Simulation summary

When In diffusion along the Σ5 (310)[001] symmetric tilt grain boundary in fcc Cu is calculated with GGA-PBEsol (remark: the same calculation in r2SCAN missed its lab check), the segregation energy from the Cu lattice interior, most stable bulk site as reference (negative = stable segregation) is -1.07 eV.